Within DFT-HSE06, the N–Ta complex (N_O–Ta_Hf) in monoclinic HfO2 (P21/c, No. 14) (on the O site with 3 Hf neighbours at a mean 2.08 Å, net spin 1 μB at charge +3 and 0 μB at charge +2, in a metastable form at charge +3) (remark: one charge is never the lowest (negative U); the pair isn't bound at some charges; such barriers missed their lab check, and real ones can be far lower) is found to have a classical barrier for electron capture at charge state +3 (configuration-coordinate diagram) of 2.14 eV and a Marcus barrier for conduction-band electron capture by the +3 charge state of 1.84 eV.